zircon-type ZrSiO4, F-on-O substitution next to H at an interstitial site (F(O)–H(i)), charge -1, spin 1/2, about C1 symmetry, nucleus: F with 1 Si at 1.96 Å, 1 H at 2.03 Å and 2 Zr at 2.25 to 2.30 Å, part of the defect, 2.3 Å from the atom with the most spin; hybrid DFT (HSE06) (remark: in a test radical the isotropic part was over 25% off the all-electron value); ¹⁹F principal hyperfine coupling constant (smallest in magnitude): -0.48 MHz; intermediate-magnitude principal value of the ¹⁹F hyperfine tensor: -8.12 MHz; ¹⁹F principal hyperfine coupling constant (largest in magnitude): 33.9 MHz; A_FC^core(¹⁹F): -1.50 MHz